According to r²SCAN, PrGa3(BO3)4 (space group R32) has an electron density-of-states effective mass of 0.63 m_e, an effective density of states in the conduction band at 300 K of 1.3e+19 per cm³, an energy difference between the first and second conduction bands of 0.56 eV, an effective hole mass of 5.3 m_e, an effective hole mass for density of states calculations of 6.9 m_e and an effective density of states for holes at T = 300 K of 4.5e+20 per cm³.

At the r²SCAN+U level, Li3NiIn2O6 (space group C2/m) shows an electron density-of-states effective mass of 4.5 m_e, an effective density of states in the conduction band at 300 K of 2.4e+20 per cm³, an E(next same-spin CB) − E(lowest CB) of 1.62 eV, an effective hole mass of 2.3 m_e, an effective hole mass for density of states calculations of 3.7 m_e and an effective density of states for holes at T = 300 K of 1.8e+20 per cm³.

According to r²SCAN, Ag₂TiTeO₆ (space group R3, No. 146) has an electron density-of-states effective mass of 0.53 m_e, an effective density of states in the conduction band at 300 K of 9.5e+18 per cm³, an energy difference between the first and second conduction bands of 1.15 eV, an effective hole mass of 3.0 m_e, an effective hole mass for density of states calculations of 11 m_e and an effective density of states for holes at T = 300 K of 9.3e+20 per cm³.

At the r²SCAN level, CsH2PO2 (space group Pnma) shows an electron density-of-states effective mass of 2.7 m_e, an effective density of states in the conduction band at 300 K of 1.1e+20 per cm³, an energy difference between the first and second conduction bands of 0.00 eV, an effective hole mass of 6.9 m_e, an effective hole mass for density of states calculations of 11 m_e and an effective density of states for holes at T = 300 K of 9.5e+20 per cm³.

According to r²SCAN+rVV10, KTcBrCl₆ (space group C2, No. 5) has an electron density-of-states effective mass of 20 m_e, an effective density of states in the conduction band at 300 K of 2.3e+21 per cm³, an E(next same-spin CB) − E(lowest CB) of 0.19 eV, an effective hole mass of 23 m_e, an effective hole mass for density of states calculations of 15 m_e and an effective density of states for holes at T = 300 K of 1.5e+21 per cm³.

At the r²SCAN level, K₂PoTeO₆ (space group Fm-3m, No. 225) shows an electron density-of-states effective mass of 0.66 m_e, an effective density of states in the conduction band at 300 K of 1.4e+19 per cm³, an energy difference between the first and second conduction bands of 4.27 eV, an effective hole mass of 0.67 m_e, an effective hole mass for density of states calculations of 2.8 m_e and an effective density of states for holes at T = 300 K of 1.2e+20 per cm³.

According to r²SCAN, silver antimony sulfide (space group P2/c, No. 13) has an electron density-of-states effective mass of 1.1 m_e, an effective density of states in the conduction band at 300 K of 2.7e+19 per cm³, an energy difference between the first and second conduction bands of 0.00 eV, an effective hole mass of 0.58 m_e, an effective hole mass for density of states calculations of 1.4 m_e and an effective density of states for holes at T = 300 K of 4e+19 per cm³.

According to r²SCAN+rVV10, Y₂NBrCl₂ (space group C2/m, No. 12) has an electron density-of-states effective mass of 2.5 m_e, an effective density of states in the conduction band at 300 K of 9.8e+19 per cm³, an energy difference between the first and second conduction bands of 1.18 eV, an effective hole mass of 2.8 m_e, an effective hole mass for density of states calculations of 7.6 m_e and an effective density of states for holes at T = 300 K of 5.2e+20 per cm³.

According to r²SCAN+U, Li₄CrGeO₆ (space group C2, No. 5) has an electron density-of-states effective mass of 4.2 m_e, an effective density of states in the conduction band at 300 K of 2.2e+20 per cm³, an E(next same-spin CB) − E(lowest CB) of 2.51 eV, an energy offset to the CBM of the other spin channel of 1.55 eV, an effective hole mass of 3.4 m_e and an effective hole mass for density of states calculations of 2.3 m_e.

At the r²SCAN+U level, ZnMnO₂ (space group I-42d, No. 122) shows an electron density-of-states effective mass of 0.28 m_e, an effective density of states in the conduction band at 300 K of 3.6e+18 per cm³, an E(next same-spin CB) − E(lowest CB) of 3.51 eV, an effective hole mass of 4.5 m_e, an effective hole mass for density of states calculations of 12 m_e and an effective density of states for holes at T = 300 K of 1e+21 per cm³.

According to r²SCAN+rVV10, MoH₂Br₈ (space group C2/m, No. 12) has an electron density-of-states effective mass of 2.4 m_e, an effective density of states in the conduction band at 300 K of 9.3e+19 per cm³, an energy difference between the first and second conduction bands of 0.19 eV, an effective hole mass of 2.6 m_e, an effective hole mass for density of states calculations of 4.8 m_e and an effective density of states for holes at T = 300 K of 2.7e+20 per cm³.

At the r²SCAN level, CaSnO3 (space group Imma) shows an electron density-of-states effective mass of 0.39 m_e, an effective density of states in the conduction band at 300 K of 6e+18 per cm³, an energy difference between the first and second conduction bands of 3.21 eV, an effective hole mass of 2.1 m_e, an effective hole mass for density of states calculations of 2.9 m_e and an effective density of states for holes at T = 300 K of 1.2e+20 per cm³.

At the r²SCAN level, Sm5Ru2O12 (space group C2/m) shows an electron density-of-states effective mass of 10 m_e, an effective density of states in the conduction band at 300 K of 8.2e+20 per cm³, an E(next same-spin CB) − E(lowest CB) of 0.03 eV, an effective hole mass of 3.5 m_e, an effective hole mass for density of states calculations of 9.8 m_e and an effective density of states for holes at T = 300 K of 7.7e+20 per cm³.

According to r²SCAN, ErWO₄Cl (space group C2/m, No. 12) has an electron density-of-states effective mass of 1.4 m_e, an effective density of states in the conduction band at 300 K of 4.1e+19 per cm³, an energy difference between the first and second conduction bands of 0.44 eV, an effective hole mass of 1.7 m_e, an effective hole mass for density of states calculations of 9.4 m_e and an effective density of states for holes at T = 300 K of 7.3e+20 per cm³.

At the r²SCAN level, BaNiUS₄ (space group P-1, No. 2) shows an electron density-of-states effective mass of 5.1 m_e, an effective density of states in the conduction band at 300 K of 2.9e+20 per cm³, an E(next same-spin CB) − E(lowest CB) of 0.02 eV, an energy offset to the CBM of the other spin channel of 1.09 eV, an effective hole mass of 2.4 m_e and an effective hole mass for density of states calculations of 2.8 m_e.

At the r²SCAN level, LaBiO2S (space group P21/m) shows an electron density-of-states effective mass of 3.3 m_e, an effective density of states in the conduction band at 300 K of 1.5e+20 per cm³, an energy difference between the first and second conduction bands of 0.24 eV, an effective hole mass of 1.2 m_e, an effective hole mass for density of states calculations of 2.3 m_e and an effective density of states for holes at T = 300 K of 8.6e+19 per cm³.